According to r2SCAN+rVV10, Cs2SnGeBr6 (space group R3m) has a density of 4.29 g/cm³ and a cohesive energy of 3.09 eV per atom.

At the r2SCAN+rVV10 level, Hg2OBr (space group C2/c) shows a density of 9.69 g/cm³, an energy above the convex hull of competing phases of 5 meV/atom and a cohesive energy of 1.92 eV per atom.

At the r2SCAN+rVV10 level, RbV2OSe2 (space group P4/mmm) shows a density of 4.99 g/cm³, an energy above the convex hull of competing phases of -103 meV/atom, a cohesive energy of 4.85 eV per atom and a density of states at the Fermi level of 0.25 per eV per atom.

According to r2SCAN+rVV10, LuAlSe3 (space group Cmc21) has a density of 5.52 g/cm³, an energy above the convex hull of competing phases of 14 meV/atom and a cohesive energy of 4.82 eV per atom.

According to r2SCAN+U+rVV10, Fe4O5Cl2 (space group Immm) has a density of 3.71 g/cm³.

According to r2SCAN, FeOsIr (space group Amm2) has a density of 18.04 g/cm³, a cohesive energy of 6.62 eV per atom and a density of states at the Fermi level of 0.644 per eV per atom.

According to r2SCAN, BaAuGe2Si (space group I4mm) has a density of 7.71 g/cm³, a cohesive energy of 4.03 eV per atom and a density of states at the Fermi level of 0.23 per eV per atom.

At the r2SCAN level, NbVF6 (space group P-1) shows a density of 3.70 g/cm³, an energy above the convex hull of competing phases of 4 meV/atom and a cohesive energy of 5.24 eV per atom.

According to r2SCAN, CuW3Se6 (space group Cmc21) has a density of 8.93 g/cm³, an energy above the convex hull of competing phases of 191 meV/atom, a cohesive energy of 4.66 eV per atom and a density of states at the Fermi level of 0.39 per eV per atom.

According to PBE, ScSF (space group P4/nmm) (NM calculation) has a density of 3.81 g/cm³ and a cohesive energy of 5.47 eV per atom.

At the PBE level, HfCrGe (space group P-62m) shows a density of 10.29 g/cm³, an energy above the convex hull of competing phases of 22 meV/atom, a cohesive energy of 5.18 eV per atom and a density of states at the Fermi level of 0.43 per eV per atom.

According to r2SCAN, Fe3NiSi4 (space group R3) has a density of 6.50 g/cm³, an energy above the convex hull of competing phases of -10 meV/atom, a cohesive energy of 5.01 eV per atom and a density of states at the Fermi level of 0.18 per eV per atom.

According to r2SCAN, RbGdO2 (space group R-3m) has a density of 6.44 g/cm³, an energy above the convex hull of competing phases of -119 meV/atom and a cohesive energy of 5.48 eV per atom.

At the PBE+U level, MnSiF6 (space group R-3) shows a density of 3.09 g/cm³.

At the r2SCAN+U level, Ca4SnO6 (space group R-3c) shows a density of 4.22 g/cm³.

At the r2SCAN level, Rb2TlAgS2 (space group C2) shows a density of 4.44 g/cm³, an energy above the convex hull of competing phases of 58 meV/atom and a cohesive energy of 2.85 eV per atom.

According to PBE, CaPtSi (space group P213) has a density of 6.73 g/cm³, an energy above the convex hull of competing phases of -30 meV/atom, a cohesive energy of 4.98 eV per atom and a density of states at the Fermi level of 0.20 per eV per atom.

According to r2SCAN+U, K4CoMo4O15 (space group P-3) has a density of 3.72 g/cm³ and an energy above the convex hull of competing phases of -3 meV/atom.

According to r2SCAN+rVV10, Sb2(SO4)3 (space group C2) has a density of 3.61 g/cm³ and a cohesive energy of 4.24 eV per atom.

At the r2SCAN level, SrFeIO6 (space group P312) shows a density of 4.85 g/cm³, an energy above the convex hull of competing phases of -26 meV/atom and a cohesive energy of 4.24 eV per atom.

According to r2SCAN, KP5 (space group Imm2) has a density of 1.84 g/cm³, an energy above the convex hull of competing phases of 109 meV/atom and a cohesive energy of 3.17 eV per atom.

At the r2SCAN level, ThNi4Be5Si4 (space group I4/mcm) shows a density of 6.46 g/cm³, a cohesive energy of 4.94 eV per atom and a density of states at the Fermi level of 0.261 per eV per atom.

According to PBE, YNi3Si2 (space group P6/mmm) has a density of 6.31 g/cm³, an energy above the convex hull of competing phases of 47 meV/atom, a cohesive energy of 5.32 eV per atom and a density of states at the Fermi level of 0.74 per eV per atom.

According to r2SCAN+rVV10, SrMg(BF4)F3 (space group P21/m) has a density of 3.69 g/cm³, an energy above the convex hull of competing phases of 43 meV/atom and a cohesive energy of 5.32 eV per atom.

At the r2SCAN+U level, CoFe3O6 (space group Cm) shows a density of 4.89 g/cm³ and an energy above the convex hull of competing phases of 62 meV/atom.

According to r2SCAN, ScV6Ge4Si2 (space group P6/mmm) has a density of 6.05 g/cm³, a cohesive energy of 4.85 eV per atom and a density of states at the Fermi level of 0.26 per eV per atom.

At the r2SCAN level, Cu2Al3 (space group P-3m1) shows a density of 4.75 g/cm³, an energy above the convex hull of competing phases of 30 meV/atom, a cohesive energy of 3.90 eV per atom and a density of states at the Fermi level of 0.19 per eV per atom.

At the r2SCAN level, rock-salt ScC (space group Fm-3m) shows a density of 3.69 g/cm³, a cohesive energy of 6.07 eV per atom and a density of states at the Fermi level of 0.675 per eV per atom. When it is measured, the density is 3.59 g/cm³.

According to r2SCAN+rVV10, CaTiGe3O9 (space group P-6c2) has a density of 3.94 g/cm³, an energy above the convex hull of competing phases of 121 meV/atom and a cohesive energy of 5.57 eV per atom.

According to r2SCAN, BiClF8 (space group Cmcm) has a density of 3.89 g/cm³, an energy above the convex hull of competing phases of 10 meV/atom and a cohesive energy of 2.51 eV per atom.

At the r2SCAN+U level, Bi2MnFeO6 (space group Pc) shows a density of 8.29 g/cm³.

At the r2SCAN+rVV10 level, α-PbO (space group P4/nmm) shows a density of 9.34 g/cm³, an energy above the convex hull of competing phases of -197 meV/atom and a cohesive energy of 4.25 eV per atom. As measured, it has a density of 9.13 g/cm³ (α) and a cohesive energy of 3.4214 eV per atom (red, 0 K).